According to HSE, the Pt_Nb defect in B-Nb2O5 in C2/c (1 in 8) has a calculated widest gap near the Fermi level of 2.243 eV, a calculated gap between filled and empty levels of 2.243 eV, a net spin moment of the cell of 1 μB and a largest spin moment on one atom of 0.704 μB. Measurements on undoped Nb2O5 (phase not stated) find a band gap of 3.49 eV.
At the GGA-PBEsol level, MoTa3As3P in Cm shows an elastic Debye temperature of 406.5 K.
According to GGA-PBEsol, the Pd_Ni defect in NiPtNb2 in P4/mmm (1 in 8) has a substitution energy of -0.29 eV.
At the rev-vdW-DF2 level, Pd3Pt2 in I4/mmm shows a density of states within about 0.4 eV of the Fermi level of 1.641 states/eV per atom.